According to r²SCAN, BAs doped to 10^18.4 cm⁻³ with beryllium and grown at 900 °C with the anion chemical potential a fraction 1 of the way from the anion-poor to the anion-rich limit (remark: in holes, at the solubility limit) has a log10 of the maximum achievable doping in cm⁻³ of 19.52.
At the r²SCAN level, Ga-doped Ge (10^19 cm⁻³) grown at 900 °C (remark: in holes, at the solubility limit) shows a log10 of the maximum achievable doping in cm⁻³ of 20.94.